Calculations on gaseous RhCp(NCMe) (name: (acetonitrile)(cyclopentadienyl)rhodium) with binary-encounter-Bethe (BEB) theory on G0W0 levels//ωB97X-D3(BJ) (remark: not checked against measurements) yield a total electron-impact ionization cross section at 8 eV of 0.0933 Å², a total electron-impact ionization cross section at 10 eV of 1.12 Å², a total electron-impact ionization cross section at 12 eV of 2.63 Å², a total electron-impact ionization cross section at 15 eV of 5.48 Å², a total electron-impact ionization cross section at 20 eV of 11.0 Å² and a total electron-impact ionization cross section at 30 eV of 18.6 Å².

Calculations on gaseous OsMe (name: methylosmium) with binary-encounter-Bethe (BEB) theory on G0W0 levels//ωB97X-D3(BJ) (remark: not checked against measurements) yield a total electron-impact ionization cross section at 8 eV of 0.198 Å², a total electron-impact ionization cross section at 10 eV of 0.998 Å², a total electron-impact ionization cross section at 12 eV of 2.15 Å², a total electron-impact ionization cross section at 15 eV of 3.87 Å², a total electron-impact ionization cross section at 20 eV of 6.42 Å² and a total electron-impact ionization cross section at 30 eV of 9.35 Å².